DFT results

[r2SCAN+U] delafossite CuFeO2, temperature: 150: relative weight of four-phonon processes in the scattering of heat-conducting phonons at 150 K (r2SCAN+U Boltzmann transport) = 14.3 %, phonon mean free path at 50% cumulative lattice thermal conductivity at 150 K (BTE, r2SCAN+U) = 290.0 nm